Simulation summary

We ran RPBE ΔSCF on r²SCAN+rVV10 geometries on a surface Ti atom (bonded to 5 N, and to F of the adsorbate; 0.1 Å above the adsorbate-free surface's top heavy atom) beside reacted hexafluorobutadiene (split into C4F5 (on Ti) and F (on Ti)) on bare TiN(100) (coverage 0.86 per nm²) (remark: its lab check passed, but had no case like this; other products may be lower) and found that its XPS chemical shift of Ti 2p3/2 from the substrate component is 0.82 eV.